Computed values

crystal  system  theory  remark  ¹⁷O isotropic hyperfine coupling constant [MHz]  ¹⁷O hyperfine principal value (smallest in magnitude) [MHz]  principal ¹⁷O hyperfine coupling constant of intermediate magnitude [MHz]  ¹⁷O hyperfine principal value (largest in magnitude) [MHz]
a-InGaZnO4 at a low density of 5.53 g/cm³  O atom (neighbours Zn at 1.90 Å (which has 4 O), In at 2.09 Å (5 O), In at 2.10 Å (6 O); 2.92 Å from the defect) at an O vacancy (charge +1; the missing O was bonded to 2 In and 1 Zn; nearest metals In at 2.1 Å, In at 2.1 Å, Zn at 2.7 Å, Zn at 3.6 Å and Zn at 3.7 Å)  r2SCAN meta-GGA  not checked against measurements; a learned potential made the glass; it may ionize in a larger cell; this form is never the stable one in HSE06  -60.7  -54.1  -54.4  -73.7